Calculated properties

According to RPBE//r2SCAN+rVV10, the reaction F* + H* → HF(g) (recombinative desorption) at two neighbouring top atoms (C-F and C-H) on diamond(111) that is otherwise H-covered (lateral cell size 0.88 nm²) (remark: not checked against measurements; a structure isn't fully relaxed) has an energy of the separated products relative to the initial state of 3.02 eV.
At the binary-encounter-Bethe (BEB) theory on Hartree-Fock orbitals with an ωB97M-V threshold level, gaseous GaMe2(NC4H8) (name: dimethyl(pyrrolidino)gallium) (remark: this method missed its lab check) shows a peak value of the total electron ionisation cross-section Q_ion of 21.2 Å².
At the DFT-r2SCAN level, tetragonal SnO2 (P4_2/mnm, tetragonal) (rutile-type structure, shear on (010) along [001], other stresses relaxed) (remark: this method missed its lab check; another distortion may set in much earlier) shows an ideal shear strength (ISS) taken as the first peak in true stress of 23.1 GPa and a theoretical strength as a fraction of the shear modulus (τth/μ) of 0.232.
According to DFT-r2SCAN, the nitrogen-vacancy–hydrogen complex near the interface of Si3N4-capped polar GaN (a-Si3N4/GaN(000-1) N-face, interface 2, 1.4 Å into the a-Si3N4) (remark: one site in one model; the passivant doesn't stay bonded at the defect; its depth differs with its charge; not checked against measurements) has a binding energy relative to an isolated H atom (positive if bound) with the Fermi level at the valence band maximum of GaN of 5.10 eV and an energy cost of removing the bound H as a free atom with EF at mid-gap of GaN of 3.92 eV.
According to DFT-r2SCAN, an O atom (neighbours Ga at 1.81 Å (which has 5 O), Zn at 1.93 Å (4 O), In at 2.15 Å (5 O); 2.72 Å from the defect) at an O vacancy holding two H (charge 0; as two H on metals; the missing O was bonded to 2 In, 1 Ga and 1 Zn; nearest metals Zn at 2.1 Å, In at 2.2 Å, Ga at 2.3 Å, In at 2.4 Å and In at 3.3 Å) in non-crystalline In–Ga–Zn oxide with [In]:[Ga]:[Zn] = 1:2:1 (remark: such values missed their lab check; a learned potential made the glass) has a ¹⁷O QCC (C_Q) of -2.34 MHz and a η (EFG) of 0.81.
At the RPBE//r2SCAN+rVV10 level, the reaction O-Ni(acac)* + H2O → O-Ni(OH)* + Hacac (co-reactant's ligand exchange; following O-H* + Ni(acac)2 → O-Ni(acac)* + Hacac; the grafted Ni is bonded to one O and one OH of the surface) on OH-terminated α-cristobalite SiO2(101), 4.9 single SiOH/nm² (lateral cell area of 1.63 nm²) (remark: r2SCAN+rVV10 missed its lab check on barriers; the saddle may be that of another motion) shows an Ea from the adsorbed state of 1.72 eV, an energy of the transition state above the separated reactants of 1.49 eV and an effective energy barrier including the desorption step (largest climb from any state to any later state) of 1.72 eV.
At the PBEsol on HSE06 geometries level, a pair made of C replacing O and Ta replacing Zr in monoclinic ZrO2 (P2_1/c, monoclinic) (charge 0, spin 1/2, on the O site with 4 Zr at a mean 2.21 Å, about C1 symmetry, nucleus: O with 3 Zr at 2.15 to 2.28 Å and 1 Ta at 2.21 Å, 2.54 Å from the atom with the most spin) (remark: this charge is never the stable one) shows an a_iso(¹⁷O) of -17.5 MHz, an anisotropic ¹⁷O hyperfine coupling constant b (A∥ = a + 2b) of -9.85 MHz, an eQV_zz/h at the ¹⁷O nucleus of -1.68 MHz and a ∫(ρ↑ − ρ↓) dV over the atom's Voronoi cell of 0.064 electrons.
According to harmonic transition-state theory on r2SCAN+rVV10//rev-vdW-DF2, the reaction Rh(C2H4)2(Cp)* + O* → Rh(cyclo[CCHCHCHCH])(C2H4)2* + OH* on Rh(211) precovered with 7.9 O per nm² (1.78 nm² cell) (remark: the same calculation in rev-vdW-DF2 missed its lab check on clean surfaces' barriers; the layer rearranges into a higher form than its reference, and a lower one may exist; an adsorbate's ring lies on the surface, and has nearly left its metal; an adsorbed state may be short-lived; the slab's lower magnetic state isn't used; may be too fast, as any rise to the separated fragments isn't counted) has a log10 of the forward rate coefficient in s⁻¹ per surface site at 200 °C, for unit coverages of the reactants of 0.3, a log10 of the forward rate coefficient in s⁻¹ per surface site at 300 °C, for unit coverages of the reactants of 2.5 and a log10 of the forward rate coefficient in s⁻¹ per surface site at 400 °C, for unit coverages of the reactants of 4.1.
According to rev-vdW-DF2//r2SCAN+rVV10, the reaction O-H* + SnMe4 → O-SnMe3* + CH4 (first ligand exchange) on hydroxylated α-Al2O3(0001) with 15.3 bridging OH per nm² (lateral cell size 1.37 nm²) (remark: not checked against measurements) has a binding energy of the reactant to the surface (negative if bound) of -0.45 eV, a final-state energy with the by-product desorbed, referenced to the isolated reactants of -0.85 eV, an energy of the separated products relative to the separated reactants for the best site identified of -0.92 eV, a pre-desorption reaction energy E_rxn (vs. separated reactants) of -1.04 eV and an energy change on desorption of the product molecule (adsorbed → gas) of 0.19 eV.
According to DFT-r2SCAN, a Zn atom (bonded to 3 O and 1 H; to 4 O without the defect; 1.80 Å from the defect) at an O vacancy holding two H (charge +2; as one H on metal and a hydroxyl; the missing O was bonded to 4 Zn; nearest metals Zn at 1.9 Å, Zn at 1.9 Å, Zn at 2.1 Å, Zn at 3.2 Å and Zn at 3.4 Å) in indium zinc oxide (amorphous, 1 In per 3 Zn) (remark: such values missed their lab check; a learned potential made the glass) has a C_Q(⁶⁷Zn) of -18.8 MHz and a η (EFG) of 0.62.
At the r2SCAN+rVV10 level, a single Fe adatom on Si(100)-(2×1):Cl (1 Cl per Si dimer atom) (remark: the adatom is metastable, as it's lower once it enters or rearranges the surface; it lies within the top layers, so is no ordinary adatom) shows a shortest distance to an Si atom at the most stable adsorption site of 2.17 angstrom, a perpendicular height over the clean surface's highest atom, in the most favorable site of -2.22 angstrom, a Bader charge in the ground-state adsorption site of -0.27 e and an abs(μ_spin) on the adatom (Hirshfeld, lowest site) of 1.48 μB.
At the CCSD(T)//ωB97X-D3(BJ) level, the gas-phase ion-pair formation e⁻ + TiCl4(PH3) → TiCl4⁻ + PH3⁺ + e⁻ (remark: not checked against measurements; some of this molecule's thresholds have a large triples correction) shows a thermodynamic threshold energy at 0 K of 7.24 eV.
According to HSE06 on r2SCAN geometries, a Ga atom (bonded to 5 O; 3.50 Å from the defect) at interstitial H (charge -1; as H on metal; nearest metals Ga at 1.8 Å, In at 2.1 Å, In at 2.4 Å, In at 3.3 Å and Ga at 3.5 Å) in amorphous In-Ga oxide (In:Ga = 1:2) (remark: such values missed their lab check; a learned potential made the glass; usually not the lowest form at this charge; includes a lasting rearrangement of the glass) has a C_Q(⁷¹Ga) of 15.3 MHz.
According to harmonic transition-state theory on RPBE//rev-vdW-DF2, CH3CH2OH* → CH3CHOH* + H* on Ru(0001) with 1.3 2,3-dimethylbutadiene molecules per nm² preadsorbed (1.59 nm² cell, dmbd: 2,3-dimethylbutadiene) (remark: the reactant is unbound in this method, so this means little) has a log10 k_fwd (s⁻¹) at 200 °C of 4.2, a log10 k_fwd (s⁻¹) at 300 °C of 5.6 and a log10 k_fwd (s⁻¹) at 400 °C of 6.7.
At the HSE06 ΔSCF on r2SCAN geometries level, amorphous Ga-Zn oxide (Ga:Zn = 5:1) (defect-free, quenched sample 6) (remark: such values missed their lab check; a learned potential made the glass) shows a change in the average O 1s − Ga 2p binding energy difference relative to crystalline β-Ga2O3 of -0.13 eV and an offset of the average oxygen 1s minus zinc 2p binding-energy difference from the crystalline ZnO value of 0.17 eV.
At the LC-ωPBE-D3(BJ)/SMD//B3LYP-D4 level, the reaction in which aqueous H2O2 retains its O–O bond while splitting the Ti–N bond of a Ti(OH)3-NH2 cluster mimicking an oxidized titanium nitride surface (extra explicit waters: 3, etchant: 1 M, path: new group binds to the metal first) (remark: this method missed its lab check; includes the metal's uptake of water; the metal may hold too few waters) shows a complexation free energy at 25 °C (reactant complex minus separated reactants) of -3.4 kJ/mol, a free energy of intermediate 1 (bond not yet cleaved, new ligand other than water bound to the metal) at 25 °C with respect to the separated reactants of -1.7 kJ/mol, a Gibbs free energy of TS2 (2 H transfers) relative to the separated reactants at 25 °C of 18.6 kJ/mol and a TS4 Gibbs energy ΔG referenced to the separate reactants at 25 °C (Ti–N bond rupture) of -3.1 kJ/mol.
At the HISS + transition-state theory with r2SCAN prefactors level, H at an interstitial site in low-density amorphous InGaZnO4, ρ = 5.53 g cm⁻³ (sample #5, 168 atoms) (remark: a learned potential made the glass; the activation energy is too high, to judge by measurements) shows a log10 D_eff [cm²/s] (T = 100 °C, EF = CBM, trapping at q = -1) of -22.9, a log10 D_eff [cm²/s] (T = 200 °C, EF = CBM, trapping at q = -1) of -18.3 and a log10 D_eff [cm²/s] (T = 300 °C, EF = CBM, trapping at q = -1) of -15.4.
At the HSE06 on r2SCAN geometries level, an O atom (bonded to 3 In and 1 Ga; 2.70 Å from the defect) at an O vacancy holding two H (charge +2; as one H on metal and a hydroxyl; the missing O was bonded to 3 In and 1 Ga; nearest metals Ga at 1.8 Å, In at 2.2 Å, In at 2.5 Å, In at 2.8 Å and In at 3.6 Å) in non-crystalline In–Ga–Zn oxide with [In]:[Ga]:[Zn] = 10:1:1 (remark: such values missed their lab check; a learned potential made the glass; includes a lasting rearrangement of the glass) shows a ¹⁷O QCC (C_Q) of -2.95 MHz.
According to r2SCAN+rVV10//rev-vdW-DF2, CH2OH(ads) → HCHO(ads) + H(ads) on Al-terminated NiAl(100) (remark: the same calculation in rev-vdW-DF2 missed its lab check) has an activation barrier relative to the adsorbed reactant of 0.58 eV.
According to DFT (LDA), polar orthorhombic (Pca21) Hf0.5Zr0.5O2 with Sc on 9.38% of the cation sites and V on 9.38% of the cation sites (stress-free, one quasi-random Hf13Zr13Sc3V3O64 cell) has a mean static dielectric constant at fixed strain of 36.5, a static dielectric constant along the long a axis at fixed strain of 36.4, a static dielectric constant along b at fixed strain of 42.9 and a polar-axis (c) static dielectric constant, strain-clamped of 30.2.
At the r2SCAN molecular dynamics level, one impact of a neutral 35 eV Ar atom on bare (100)-oriented TiN surface (θin = 0°, aimed 0.1 Å from the topmost atom, here N, along a line 0.10 Å from N in the top level and 0.10 Å from Ti 2.2 Å below the top level, surface at 0 K, depth below the host's top atom, negative if above) (remark: one trajectory, not a mean) shows a kinetic energy of the substrate at t = 1 fs of 0.00 eV, a kinetic energy of the substrate at t = 6 fs of 0.00 eV, a kinetic energy of the substrate at t = 11 fs of 0.02 eV, a kinetic energy of the substrate at t = 16.3 fs of 0.81 eV, a kinetic energy of the substrate at t = 22.6 fs of 6.11 eV and a kinetic energy of the substrate at t = 25.4 fs of 7.29 eV.
At the r2SCAN on HSE06 geometries level, a pair made of N replacing O and a Cu interstitial in monoclinic HfO2 (P2_1/c, monoclinic) (charge -1, spin 1/2, on the O site with 4 Hf at a mean 2.20 Å, about C1 symmetry, nucleus: Hf with 7 O at 2.09 to 2.24 Å and 1 Cu at 2.72 Å, 2.72 Å from the atom with the most spin) (remark: hardly checked against measurements for such a metal; this charge is never the stable one; the orbital term is left out, and may be large; the isotropic part lacks core polarization) shows a Hf-177 isotropic HFCC of -7.11 MHz and an axial part (A∥ − A_iso)/2 of the ¹⁷⁷Hf hyperfine tensor of 3.20 MHz.
According to LAK ΔSCF on r2SCAN geometries, an In atom (with a share of the trapped electrons; neighbours O at 2.06, 2.15 and 2.15 Å; nearest metal In at 2.74 Å; 4.9 Å from the defect) at interstitial H (charge -1; as a hydroxyl; nearest metals Zn at 2.5 Å, In at 2.5 Å, In at 2.7 Å, In at 2.8 Å and In at 3.0 Å) in amorphous In-Ga-Zn oxide (In:Ga:Zn = 4:1:1) (remark: not checked against measurements; a learned potential made the glass; metals trap two of the electrons, and in HSE06 such forms are almost never as stable as charge +1; includes a lasting rearrangement of the glass; without the cell's charged background, about 0.2 eV higher per unit of positive charge) has an indium 3d core-level binding energy minus its mean value in the film without defects of -0.06 eV.
At the optB88-vdW//rev-vdW-DF2 level, HCO on the (110) surface of molybdenum precovered with 2.7 N(CH3)2 species per nm² (lateral cell area: 1.12 nm²) (remark: the same calculation in rev-vdW-DF2 missed its lab check on clean surfaces) shows a ΔE_form with CH4, H2O and H2 gases as the energy reference of 0.10 eV and a ΔE_ads relative to the clean surface (positive = weaker adsorption) of -0.06 eV.
At the r2SCAN+rVV10 level, antipolar orthorhombic Pbca HfO2 with a cerium cation fraction of 12.5% (film constrained in plane to the (111) net of the polar phase, biaxially strained by +2%, own lowest-energy orientation, alloy modeled by one Hf28Ce4O64 SQS) (remark: not checked against measurements) shows a ΔE relative to the polar Pca2_1 film of 1.4 meV per formula unit.
At the optB88-vdW//rev-vdW-DF2 level, the reaction Ru(chd)* → Ru(cyclo[CH2CHCHCHCHCH])* + H* on Al/Ru-terminated RuAl(110) (chd: 1,3-cyclohexadiene) (remark: this method puts whole depositions too far uphill; an adsorbate's ring lies on the surface, and has nearly left its metal) shows a ΔE_rxn (species adsorbed separately) of -0.44 eV.
At the LC-ωPBE-D3(BJ)/SMD//B3LYP-D4 with no outer waters level, the aqueous conversion of [MoO(C6H4O2)(C6H5O2)2] (distorted octahedral, singlet, ligand bound by 4 phenolic O and 1 phenolic OH, protonated at coordinated phenolic O and phenolic O) to [MoO(C6H4O2)(C6H5O2)(C6H6O2)(OH)] (octahedral, singlet, ligand bound by 3 phenolic O and 1 phenolic OH, protonated at coordinated phenolic O and phenolic O ×2) (balanced by liquid water; ligand, in any protonation state: catecholate) (remark: not checked against measurements) shows a standard free energy change ΔG° at 25 °C of 13.5 kJ/mol.
According to harmonic transition-state theory on rev-vdW-DF2, Si2H6* → SiH3SiH2* + H* over Si-terminated tetragonal WSi2(112) in the presence of 9.6 CO per nm² (lateral cell area: 1.24 nm²) (remark: this method missed its lab check on clean surfaces' barriers; the surface itself rearranges; the layer rearranges into a lower form than its reference; an adsorbed state may be short-lived; the layer has a lower arrangement that the search missed; counts from the reactant's rearranged layer; the search may have missed a lower arrangement of the layer; may include a further rebuilding of the surface; the layer is metastable) has a log10 k_fwd (s⁻¹) at 200 °C of -6.2, a log10 k_fwd (s⁻¹) at 300 °C of -3.0 and a log10 k_fwd (s⁻¹) at 400 °C of -0.7.
According to RPBE ΔSCF on r2SCAN+rVV10 geometries, a C atom (bonded to 3 H and Si; one of 3 alike) of intact adsorbed SiHMe3 on distorted cubic TaN(100) without adsorbates (surface coverage 0.65 nm⁻²) (remark: not checked against measurements; the thin slab distorts; the surface is metastable, as it has a lower form; the slab is probably too thin, so it may be 0.4 eV off; at best metastable, as a reacted form is lower; the hole is probably overscreened in this small cell) has a core-level C 1s binding-energy shift (relative to C bonded to 3 H and Si in gaseous SiHMe3, after adding the adsorbate-free surface's work function) of -1.25 eV.
At the HISS level, C_i defect near the interface of nitrided SiO2 on the (11-20) face of 4H-SiC (0.9 Å into a-SiO2 from interface 2, q = +2: 1 N neighbours, q = -2: 1 H + 1 O + 2 Si neighbours) (remark: one site in one model; includes a wider rearrangement of the stack; the defect moves or rebonds away from this site; the same calculation in HSE06 missed its lab check) shows an effective correlation energy U_eff at charge state -1 of 1.00 eV.
At the LC-ωPBE-D3(BJ)/SMD//B3LYP-D4 level, Si-N bond breaking at Si(NH2)2-NH of the Si(NH2)2NH(SiH2NH) ring, a model cluster for silicon nitride, by HF in the presence of H3O⁺ in water (associative route in 1 M pre-associated etchant with 3 extra explicit solvent waters) (remark: this method missed its lab check; the change with temperature is unreliable; ωB97M-V's Si-N barriers are far below those from measured etch rates) shows a log10 of the Eyring rate constant per bond (s⁻¹) at 80 °C and 1 M preassociated etchant of 10.1.
According to r2SCAN-D4//ωB97X-D3(BJ), the pre-reaction complex of the gas-phase protonolysis AlH(CH3)2 + HN(CH3)2 → AlH(N(CH3)2)(CH3) + CH4 (spin multiplicity 1) (remark: not checked against measurements) has an enthalpy minus the summed enthalpies of the isolated reactants, all at 298 K of -124.1 kJ/mol.